formula	symmetry	method	result
Mn16SiC4	C2/m	r2SCAN	C46 -5.8 GPa
GdPtSn	Pnma	r2SCAN	density of states at the Fermi level with spin-orbit coupling 0.45 per eV per atom
intermetallic Y4IrAu3	#123	r2SCAN	average atomic basin volume of yttrium from Bader analysis 15.1 Å^3; average atomic basin volume of iridium from Bader analysis 28.7 Å^3; average atomic basin volume of gold from Bader analysis 29.6 Å^3
Ra2NCl	R-3m	r2SCAN+rVV10	energy separation ΔE to the next valence band 0.27 eV
Eu7H12Br2	#174	r2SCAN shifted to the HSE06 gap	no(589 nm) 2.72; RI at 589 nm (along c) 2.66
YRhSi	Pnma	r2SCAN	plasma energy ħω_p 3.00 eV; root mean square (RMS) electron velocity on the Fermi surface 3.88 ×10⁵ m/s; λ × ρ0 22.1 ×10⁻¹⁶ Ω m²; smallest principal plasma frequency 2.50 eV; largest principal value of ωp 3.55 eV; resistivity–mean free path product along the best axis 15.5 ×10⁻¹⁶ Ω m²
C9H11ClN4	#2	r2SCAN+rVV10	C11 18.3 GPa; C12 7.5 GPa; C13 3.1 GPa; C22 15.4 GPa; C23 8.5 GPa; C33 27.1 GPa
intermetallic CaAu3InAl	#15	r2SCAN	calculated bandgap energy 0.00 eV